Calculations on an NbOI2-type monolayer of NbOClBr (Cl and Br on alternate bridges, with the metals paired across Cl) (in a form with no polar shift, on its own relaxed lattice) with r²SCAN (remark: not checked against measurements) yield an E_rel (reference: polar structure) of 24.49 meV per 8-atom cell.